Calculated properties

1. tetragonal NbRu2Pt (P4/mmm, No. 123): r2SCAN+rVV10 total magnetic moment per atom 0.0 μB per atom
2. orthorhombic GdTe3 (Cmcm, No. 63): optB88-vdW (remark: the magnetic order is undecided) total magnetic moment per atom 0.0 μB per atom
3. trigonal Ag8Al7WO16 (P-3m1, No. 164): r²SCAN (remark: the magnetic order is undecided) total magnetic moment per atom 0.1 μB per atom
4. rhombohedral Y3Pd2 (R-3, No. 148): r2SCAN+rVV10 total magnetic moment per atom 0.0 μB per atom
5. orthorhombic SrAu2(SO4)4 (Fddd, No. 70): HSE06 total magnetic moment per atom 0.0 μB per atom
6. RhZr7Ge8O32 (P1): r²SCAN (remark: the magnetic order is undecided) total magnetic moment per atom 0.0 μB per atom
7. orthorhombic W11MoO36 (Pmmm, No. 47): r2SCAN+rVV10 total magnetic moment per atom 0.0 μB per atom
8. triclinic Cu7GaAl4 (P-1, No. 2): r²SCAN total magnetic moment per atom 0.0 μB per atom
9. orthorhombic La3Ag4Al4 (Immm, No. 71): r²SCAN total magnetic moment per atom 0.0 μB per atom
10. La3AsTe3 (P21/m): r2SCAN+rVV10 total magnetic moment per atom 0.0 μB per atom
11. ZnInPTe (R3m): r2SCAN+rVV10 total magnetic moment per atom 0.0 μB per atom
12. triclinic La27RuIr17 (P1, No. 1): r²SCAN (remark: the magnetic order is undecided) total magnetic moment per atom 0.0 μB per atom
13. triclinic Ag16Ga8B8SeS31 (P1, No. 1): r2SCANh total magnetic moment per atom 0.0 μB per atom
14. orthorhombic TbMoB4 (Pbam, No. 55): HSE06 (remark: 4f moments left out) total magnetic moment per atom 0.0 μB per atom
15. rhombohedral YSb3Te6 (R3m, No. 160): r2SCAN+rVV10 total magnetic moment per atom 0.0 μB per atom
16. monoclinic NaAsS2 (P2_1/c, No. 14): r2SCAN+rVV10 total magnetic moment per atom 0.0 μB per atom
17. monoclinic Sr8Ca15ScSb16 (Cm, No. 8): HSE06 total magnetic moment per atom 0.0 μB per atom
18. hexagonal Ga4GeC4 (P6_3mc, No. 186): HSE06 total magnetic moment per atom 0.0 μB per atom
19. cubic PbPtTe (P2_13, No. 198): r²SCAN total magnetic moment per atom 0.0 μB per atom
20. orthorhombic Sr4Pd3Ge (Pmm2, No. 25): r²SCAN total magnetic moment per atom 0.0 μB per atom
21. Sr3FeN3 (P63/m): r²SCAN total magnetic moment per atom 0.0 μB per atom
22. rhombohedral Ca3FeRhO6 (R-3c, No. 167): r²SCAN total magnetic moment per atom 0.0 μB per atom
23. monoclinic ScTeSe4 (C2/m, No. 12): optB86b-vdW total magnetic moment per atom 0.0 μB per atom
24. rhombohedral Hf2Rh3In2 (R3m, No. 160): r²SCAN total magnetic moment per atom 0.0 μB per atom